DFT results

compound  symmetry  case  method  specific surface energy [J/m^2]
Co4 H1(111) surface  Pm$\bar{3}$m, #221  alternative termination  DFT-r2SCAN  2.00
Pd12 V1 Y3(100) surface  Im$\bar{3}$m, #229  -  DFT-r2SCAN  1.71